DFT results

| compound | functional | remark | E$_{seg}$ relative to the same defect in bulk NiAl (negative = bound) [eV] |
|---|---|---|---|
| diffusion of the pair of substitutional Ru and a vacancy on Ni sites along the Σ3 (111)[1-10] symmetric tilt grain boundary in CsCl-type NiAl | r2SCAN | not checked against measurements | -0.35 |